The band of the umbrella of CH3 bonded to Hf (one mode per cell) at the reacting site after the step O-H* + HfCp2Me2 → O-Hf(C5H5)2Me* + CH4 on α-cristobalite SiO2(101) slab bearing 4.9 single silanols (≡Si-OH) per square nanometer of surface (1.6 nm² supercell) was studied in r²SCAN+rVV10 (remark: not checked against measurements; the product may have lower forms), where its integrated IR absorption intensity per cell, polarised along the surface normal equals 0.0 km/mol.